With r²SCAN, we obtain for SrPd3Ga4 (space group P4/mmm) a (ρλ)_max (worst transport axis) of 25.6 ×10⁻¹⁶ Ω m². Calculations on HfTaNiSi2 (space group C2/m) with r²SCAN yield a (ρλ)_max (worst transport axis) of 30.5 ×10⁻¹⁶ Ω m². Calculations on Ti3CoPd2 (space group P4/mmm) with r²SCAN yield a (ρλ)_max (worst transport axis) of 24.1 ×10⁻¹⁶ Ω m² and a degree of spin polarization of the current of 15 %. Calculations on Sr8CuAg2 (space group Cm) with r²SCAN yield a (ρλ)_max (worst transport axis) of 56.9 ×10⁻¹⁶ Ω m² and a degree of spin polarization of the current of 6 %. Calculations on orthorhombic CuS (space group Cmcm) with r²SCAN yield a (ρλ)_max (worst transport axis) of 134 ×10⁻¹⁶ Ω m². Calculations on LaFeRhSi2 (space group I-4m2) with r²SCAN yield a (ρλ)_max (worst transport axis) of 26.7 ×10⁻¹⁶ Ω m². Calculations on Cu3PO4 (space group I-42m) with r²SCAN yield a (ρλ)_max (worst transport axis) of 245 ×10⁻¹⁶ Ω m². With r²SCAN, we obtain for Mn4As3 (space group C2/m) a (ρλ)_max (worst transport axis) of 59.2 ×10⁻¹⁶ Ω m² and a degree of spin polarization of the current of 50 %. Calculations on ZrSn2 (space group P6_222) with r²SCAN yield a (ρλ)_max (worst transport axis) of 20.3 ×10⁻¹⁶ Ω m². Calculations on La5IrIn (space group P4/mmm) with r²SCAN yield a (ρλ)_max (worst transport axis) of 39.6 ×10⁻¹⁶ Ω m². Calculations on W2CuP3 (space group C2/m) with r²SCAN yield a (ρλ)_max (worst transport axis) of 29.3 ×10⁻¹⁶ Ω m². With r²SCAN, we obtain for Th5AsS4 (space group Immm) a (ρλ)_max (worst transport axis) of 13.4 ×10⁻¹⁶ Ω m². Calculations on CaMo6Se8 (space group R-3) with r²SCAN yield a (ρλ)_max (worst transport axis) of 70.6 ×10⁻¹⁶ Ω m². Calculations on Ca3La2Ag4 (space group P-3m1) with r²SCAN yield a (ρλ)_max (worst transport axis) of 24.8 ×10⁻¹⁶ Ω m² and a degree of spin polarization of the current of -16 %. With r²SCAN, we obtain for Au8Sn (space group Immm) a (ρλ)_max (worst transport axis) of 11.8 ×10⁻¹⁶ Ω m². Calculations on Ca2Pt5Cu2In (space group P4/mbm) with r²SCAN yield a (ρλ)_max (worst transport axis) of 23.6 ×10⁻¹⁶ Ω m². Calculations on ScIrAs (space group P-62m) with r²SCAN yield a (ρλ)_max (worst transport axis) of 46.8 ×10⁻¹⁶ Ω m². With r²SCAN+rVV10, we obtain for KV5Te8 (space group C2/m) a (ρλ)_max (worst transport axis) of 220 ×10⁻¹⁶ Ω m² and a degree of spin polarization of the current of 81 %. With r²SCAN, we obtain for Mg2PdSn2 (space group I4_1/amd) a (ρλ)_max (worst transport axis) of 50.0 ×10⁻¹⁶ Ω m². With r²SCAN, we obtain for Ca2FeIr4Si3 (space group P-4m2) a (ρλ)_max (worst transport axis) of 48.8 ×10⁻¹⁶ Ω m². With r²SCAN, we obtain for Mg5Ga3 (space group I4/mcm) a (ρλ)_max (worst transport axis) of 15.3 ×10⁻¹⁶ Ω m². With r²SCAN, we obtain for Ni2PtZn (space group P4/mmm) a (ρλ)_max (worst transport axis) of 9.59 ×10⁻¹⁶ Ω m² and a degree of spin polarization of the current of 24 %. With r²SCAN, we obtain for Sc4NiRh3 (space group P4/mmm) a (ρλ)_max (worst transport axis) of 18.0 ×10⁻¹⁶ Ω m². With r²SCAN, we obtain for Nb2FeIn (space group P4/mmm) a (ρλ)_max (worst transport axis) of 27.2 ×10⁻¹⁶ Ω m². Calculations on MgAu8Ga2 (space group P-1) with r²SCAN yield a (ρλ)_max (worst transport axis) of 18.4 ×10⁻¹⁶ Ω m². Calculations on MnPt8Al2 (space group C2/m) with r²SCAN yield a (ρλ)_max (worst transport axis) of 26.1 ×10⁻¹⁶ Ω m². With r²SCAN, we obtain for Ba2Zn15Al2 (space group R-3m) a (ρλ)_max (worst transport axis) of 34.1 ×10⁻¹⁶ Ω m². Calculations on Ba2Cu2In (space group Cmmm) with r²SCAN yield a (ρλ)_max (worst transport axis) of 24.0 ×10⁻¹⁶ Ω m². Calculations on LaAu2Ga2Sn (space group P-3m1) with r²SCAN yield a (ρλ)_max (worst transport axis) of 22.5 ×10⁻¹⁶ Ω m². Calculations on Mg4NiRh (space group P4/mmm) with r²SCAN yield a (ρλ)_max (worst transport axis) of 15.1 ×10⁻¹⁶ Ω m². Calculations on MoRh2Zn (space group P4/mmm) with r²SCAN yield a (ρλ)_max (worst transport axis) of 9.08 ×10⁻¹⁶ Ω m². With r²SCAN, we obtain for Mg5NiAu6 (space group Immm) a (ρλ)_max (worst transport axis) of 12.9 ×10⁻¹⁶ Ω m².